Computed values

[Pt(OH)₅(H₂O)]⁻(aq), octahedral, singlet
functional: ωB97M-V/SMD//B3LYP-D4 with no outer waters
HOMO level: -9.374 eV
energy of the lowest unoccupied molecular orbital (which may be diffuse): 0.712 eV
implicit-solvent free energy of solvation: -351.9 kJ/mol
electric dipole moment with respect to the center of mass: 5.71 D

aqueous [Ru(C6H6O7)(H2O)4]⁺, octahedral, doublet, ligand bound by 1 alcohol O and 1 carboxyl O, protonated at carboxyl O ×2; ligand, in any protonation state: citrate
functional: ωB97M-V/SMD//B3LYP-D4 with no outer waters
HOMO level: -9.114 eV
energy of the lowest unoccupied molecular orbital (which may be diffuse): -0.525 eV
implicit-solvent free energy of solvation: -402.1 kJ/mol
electric dipole moment with respect to the center of mass: 17.65 D